Computed values

Within HSE06 hybrid DFT, antimony at the iridium position in Cs2F6IrK in Fm-3m, cubic (1 in 4) is found to have a calculated largest eigenvalue gap in the neighborhood of the Fermi level of 4.623 eV and a calculated occupied-unoccupied gap of 4.623 eV.
Within HISS+SOC, the (010) surface of VWMo2Si8 in Cmm2 (7.8 Å film) (remark: doubtful: it includes the strain energy of another functional's geometry) is found to have a surface energy of 2.73 J/m2.
Tin at the zirconium position (site 4 of 4) in Te6Zr5 in P-3m1, trigonal (1 in 15) was studied in HSE06 hybrid DFT (remark: doubtful: it includes the strain energy of another functional's geometry), where its ΔE_sub equals 2.76 eV.
Within DFT (PBEsol), chlorine at the tellurium position (site 3 of 3) in GeLa6Te5 in C2/m, monoclinic (1 in 15) is found to have an electronic density of states near the Fermi level (within about 0.4 eV) of 0.587 states/eV per atom.
Within r2SCAN+SOC, a neutral Ti vacancy in Ba2TiTaO6 in Fm-3m (40-atom cell) is found to have an electronic density of states near the Fermi level (within about 0.4 eV) of 0.001 states/eV per atom.
A (110)-oriented surface of BeCl3Tl in C2/m, monoclinic (13.6 Å film) was studied in r2SCAN meta-GGA, where its EA equals 2.43 eV.
Within MS1, a (101)-oriented surface of tantalum diarsenide in I4/mmm, tetragonal (9.5 Å film) is found to have an E_vac − EF of 4.82 eV.
Within mBEEF, the (110) surface of V5Cr4 in I4/mmm (18.4 Å film) is found to have an E_vac − EF of 4.83 eV.
A (100)-oriented surface of AlV5 in Cmmm, orthorhombic (6.4 Å film) was studied in HSE06 hybrid DFT, where its electronic density of states near the Fermi level (within about 0.2 eV) equals 0.797 states/eV per atom.
A neutral gold monovacancy in Au2CuMg3Y3 in P31m, trigonal (27-atom cell) was studied in r2SCAN meta-GGA, where its electronic density of states near the Fermi level (within about 0.4 eV) equals 0.725 states/eV per atom.
Within DFT (PBEsol), TiVGe in Pnma is found to have an electronic density of states near the Fermi level (within about 0.4 eV) of 0.665 states/eV per atom.
A (110)-oriented surface of ordered Cd0.5Hg0.5S in I-42d, tetragonal (8.3 Å film) was studied in HSE06 hybrid DFT, where its calculated minimum direct band gap equals 2.031 eV.
Ag2InY3 in P4/mmm, tetragonal was studied in r2SCAN meta-GGA, where its electronic density of states near the Fermi level (within about 0.2 eV) equals 0.641 states/eV per atom.
Within HSE06 hybrid DFT, CuPd3 in Pm-3m, cubic (remark: doubtful: it includes the strain energy of another functional's geometry) is found to have an enthalpy of formation of -0.12 eV per atom.
A (010)-oriented surface of La2LiO6Re in P2_1/c, monoclinic (11.3 Å film) was studied in HSE06 hybrid DFT, where its calculated bandgap equals 1.65 eV.
Within r2SCAN meta-GGA, the (110) surface of Ti4NiZn in P4/mmm (4.2 Å film) is found to have an E_vac − EF of 4.05 eV.
Within DFT (PBEsol), a (11-20)-oriented surface of BaGeNi2 in R-3m, rhombohedral (8.2 Å film) is found to have a calculated bandgap of 0.00 eV.
Within TASK, 2H-strontium nickelate is found to have a me* of 1.61 m₀.
Within DFT (PBEsol), the (100) surface of LaZr2Ir2 in I4/mmm (9.0 Å film) is found to have a surface energy of 1.70 J/m2.
Within DFT (PBEsol), a (11-20)-oriented surface of Cd3Se2Te3Zn2 in R3m, rhombohedral (6.5 Å film) is found to have an EA of 3.86 eV.
A (0001)-oriented surface of CrRu3 in P6_3/mmc, hexagonal (6.3 Å film) was studied in WC, where its magnetization M equals 0.21 Bohr magnetons per atom.
A (10-10) film of Ca3IrAl3Si2 (about 12 Å thick (on the ordered crystal's own axes), with Ba for the outermost Ca) was studied in DFT (PBEsol), where its average nearest-neighbor distance equals 2.735 Å, its vertical distance between the top and bottom atoms equals 11.80 Å and its nearest-neighbour distance from a substitution site to the rest of the slab equals 3.184 Å.
BaO6SrZr2 in Imm2, orthorhombic was studied in DFT (PBEsol), where its mean Ba–neighbor distance (5 nearest neighbors) equals 2.748 Å.
A (110)-oriented surface of gallium(II) oxide in Imm2, orthorhombic (11.5 Å film) was studied in r2SCAN meta-GGA, where its E_vac − EF equals 5.23 eV.